Task: estimate the r2SCAN-D4//ωB97X-D3(BJ) result for the gas-phase dissociative electron attachment e⁻ + SiH(NMe2) → Si(NMe2)⁻ + H (remark: not checked against measurements; a ground state's spin is unsure).
Answer: 0 K thermochemical limit for the reaction 2.77 eV

Q: What does PBE0-D3(BJ)//ωB97X-D3(BJ) give for the gas-phase dissociative ionization e⁻ + Ti(NMe2)2(OH)2 → Ti(NMe2)2(OH)⁺ + OH + 2 e⁻ (remark: not checked against measurements)?
A: The 0 K thermochemical limit for the reaction is 10.68 eV.

Task: estimate the r2SCAN-D4//ωB97X-D3(BJ) result for the dissociative attachment of a free electron to CHClBrI (gas phase, products CHClBr⁻ and I) (remark: not checked against measurements).
Answer: 0 K thermochemical limit for the reaction 0.34 eV

Task: estimate the PBE0-D3(BJ)//ωB97X-D3(BJ) result for the gas-phase dissociative ionization e⁻ + InMe(acac) → InMe + acac⁺ (rearranged) + 2 e⁻ (acac: acetylacetonato) (remark: not checked against measurements).
Answer: 0 K thermochemical limit for the reaction 10.75 eV